With HSE06+D3(BJ), we obtain for Te substituting for Se (site 8 of 8) in TaW2MoSe8 [Cm] (12.5% Te) an electronic DOS in a window of about ±0.4 eV centered on the Fermi energy of 0.175 states/eV per atom.

Calculations on YbCr₂Si₂ [I4/mmm, tetragonal] with HSE12s yield an electronic DOS in a window of about ±0.4 eV centered on the Fermi energy of 0.328 states/eV per atom, a spin polarisation near the Fermi level of -11.65 % and a maximum local spin moment of 0.673 Bohr magnetons.

With HSE06, we obtain for a neutral molybdenum-on-tungsten antisite defect in WMo₂C₃ [P6̄2m, hexagonal] (supercell of 36 atoms) an electronic DOS in a window of about ±0.4 eV centered on the Fermi energy of 0.154 states/eV per atom.

Calculations on a tin-for-gallium substitution (site 1 of 3) in FeGa [R3̄m, rhombohedral] (1 in every 13 substituted) with r²SCAN yield an electronic DOS in a window of about ±0.4 eV centered on the Fermi energy of 0.487 states/eV per atom, a spin polarisation near the Fermi level of -59.08 %, a total spin moment ms of the cell of 29.14 Bohr magnetons and a maximum local spin moment of 2.550 Bohr magnetons.

With r²SCAN, we obtain for MgTi₃N [R3̄m, rhombohedral] an electronic DOS in a window of about ±0.4 eV centered on the Fermi energy of 0.707 states/eV per atom.

Calculations on a nitrogen-for-carbon substitution (site 2 of 6) in Hf₃Ta₂NbC₆ [Pmm2, orthorhombic] (x_N = 8.33%) with r²SCAN yield an electronic DOS in a window of about ±0.4 eV centered on the Fermi energy of 0.215 states/eV per atom.

With mBEEF, we obtain for a neutral missing aluminum atom (next to 8 Al, 2 Mo, 1 Ta and 1 Ti) in TiTaMo₂Al₈ [Imm2, orthorhombic] (supercell of 36 atoms) an electronic DOS in a window of about ±0.4 eV centered on the Fermi energy of 0.542 states/eV per atom.

With PBEsol, we obtain for a magnesium-for-silicon substitution in TaSi₂ [P3₂12, trigonal] (1 in every 18 substituted) an electronic DOS in a window of about ±0.4 eV centered on the Fermi energy of 0.289 states/eV per atom.

With BLYP, we obtain for a cadmium-for-silver substitution in LaPt₄Ag [F4̄3m, cubic] (1 in every 4 substituted) an electronic DOS in a window of about ±0.4 eV centered on the Fermi energy of 0.593 states/eV per atom.

With PBEsol, we obtain for Ca₂HfBiO₆ [C2/m, monoclinic] (remark: doubtful: the average over energy may be far from the value at the Fermi level itself, and can even change the other way) an electronic DOS in a window of about ±0.4 eV centered on the Fermi energy of 0.214 states/eV per atom.

With PBEsol, we obtain for alpha′-Ag3In [Pm-3m] (remark: doubtful) an electronic DOS in a window of about ±0.4 eV centered on the Fermi energy of 0.314 states/eV per atom.

With LDA, we obtain for MgMnSi [P4/nmm, tetragonal] an electronic DOS in a window of about ±0.4 eV centered on the Fermi energy of 0.604 states/eV per atom, a spin polarisation near the Fermi level of -5.31 % and a maximum local spin moment of 1.626 Bohr magnetons.